DFT results

At the DFT-LDA level, K₂NaScF₆ in P4/mmm, No. 123 (+1.6% biaxial strain in the (110) plane) (remark: doubtful) shows a me* of 4.41 m0.
At the rev-vdW-DF2 level, MgZnCl₄ in P4̄m2, No. 115 (+1% uniaxial strain along [110]) shows a me* of 0.44 m0.
At the TPSS level, Ag3AsS3 in R3c (-1.2% biaxial strain in the (0001) plane) (remark: doubtful) shows a me* of 0.46 m0.
According to DFT (r2SCAN), GeSi₃O₈ in P3, No. 143 (at 1.5 GPa) has a me* of 0.60 m0.
At the DFT (PBE) level, Li2GaAlO4 in C2221 (-2% biaxial strain in the (001) plane) shows a me* of 0.45 m0.
According to DFT-LDA, SnO₂ in P2₁3, No. 198 has a me* of 0.39 m0. As measured, SnO2 (P42/mnm) has an electron mass of 0.3 m_e (density-of-states).
According to DFT (PBEsol), Pb₂HfZrO₆ in P4/mmm, No. 123 (remark: doubtful) has a me* of 0.26 m0.
According to DFT (PBEsol), Cs₂RbBr₃ in I4/mmm, No. 139 has a me* of 0.36 m0.
According to DFT (PBEsol), Ge₃Si₃N₈ in P6̄, No. 174 (-0.75% biaxial strain in the (0001) plane) has a me* of 0.37 m0.
According to PBE+D3(BJ), InS in C2/m, No. 12 has a me* of 0.28 m0. Experimentally, InS (orthorhombic, Pnnm) has an electron mass of 0.4 m_e.
According to DFT (r2SCAN), Sr₂TiPbO₆ in Amm2, No. 38 (remark: doubtful) has a me* of 0.77 m0.
According to DFT (PBE), Sr₂ScNbO₆ in Amm2, No. 38 has a me* of 0.94 m0.
According to DFT (PBEsol), ScLaAl₂O₆ in P3̄m1, No. 164 has a me* of 0.41 m0.
At the DFT (PBEsol) level, YGa2Al3N6 in P3m1 (+3% biaxial strain in the (11-20) plane) shows a me* of 0.21 m0.
According to GFN1-xTB (tight binding), ZrS₂ in P2₁/c, No. 14 (+0.8% biaxial strain in the (010) plane) (remark: doubtful) has a me* of 3.52 m0.
According to r2SCAN+rVV10, Zr₂BiAs₃S₁₂ in Pm, No. 6 (remark: doubtful) has a me* of 1.02 m0.
According to DFT (PBEsol), cubic BaTiO₃ (-4.5% biaxial strain in the (001) plane) has a me* of 0.55 m0. Experimentally, BaTiO3 (P4mm) has an electron mass of 6.5 m_e (n-type).
At the DFT (PBE) level, Cu₂InAlSe₄ in P3̄m1, No. 164 shows a me* of 0.13 m0.
At the TASK level, Pb₂TiSnO₆ in P4/mmm, No. 123 (remark: doubtful) shows a me* of 0.83 m0.
According to DFT-LDA, InGaS₃ in Cm, No. 8 (-0.75% biaxial strain in the (010) plane) has a me* of 0.17 m0.
At the DFT (r2SCAN) level, LaSc₂S₄Cl in P4/mmm, No. 123 shows a me* of 0.71 m0.
According to DFT (PBE), SnGe₂O₆ in C222, No. 21 has a me* of 0.38 m0.
According to DFT (PBE), LuYTa₂O₈ in P2, No. 3 has a me* of 1.89 m0.
At the GFN1-xTB (tight binding) level, PbSi₅Ge₆ in C2, No. 5 shows a me* of 0.25 m0.
At the DFT (r2SCAN) level, LaBiLu₂O₆ in P3̄m1, No. 164 shows a me* of 0.54 m0.
According to DFT (PBEsol), zircon-type ZrSiO₄ (remark: doubtful) has a me* of 3.22 m0.
At the DFT (PBEsol) level, ZnSiO3 in Imm2 (+1% biaxial strain in the (010) plane) shows a me* of 0.32 m0.
According to DFT (PBEsol), SiGe in R3m (+1% biaxial strain in the (11-20) plane, other dimensions held) (remark: doubtful) has a me* of 0.27 m0.
According to DFT (PBE), NaBiSn₂O₆ in R3, No. 146 (at 4 GPa) has a me* of 0.90 m0.
At the DFT-LDA level, high quartz (SiO₂) (+2.4% biaxial strain in the (0001) plane) shows a me* of 0.70 m0. In the lab, SiO2 (amorphous) shows an electron mass of 0.5 m_e (film, tunnelling effective mass, thermally grown thin oxide, Fowler-Nordheim tunnelling).
According to DFT (PBE), MgCd2Zn3O6 in P3m1 (-1% biaxial strain in the (0001) plane) (remark: doubtful: the gap is so narrow that the bands may be inverted) has a me* of 0.13 m0.
At the DFT-LDA level, BaCdF₄ in R3̄m, No. 166 shows a me* of 0.52 m0.